Compound, Space group, System, Functional, Result
AgIn3P2Te2, #115, -, GAM, lowest optical-branch frequency at the BZ center (negative for an imaginary mode) 28.77 cm^-1
Zr4Nb3, #139, lattice fixed to that of Ta4Nb3, DFT-r2SCAN, lowest optical-branch frequency at the BZ center (negative for an imaginary mode) 55.47 cm^-1
Zr2SSeTe2, P3m1, +1.6% uniaxial strain along [11-20], rVV10, lowest optical-branch frequency at the BZ center (negative for an imaginary mode) 18.33 cm^-1
Ac2SeSBr2, #115, +1.5% (001) biaxial strain, DFT-r2SCAN, lowest optical-branch frequency at the BZ center (negative for an imaginary mode) 50.28 cm^-1; average ε_∞ 4.514; orientationally averaged refractive index in the long-wavelength limit 2.125; n_e − n_o -0.113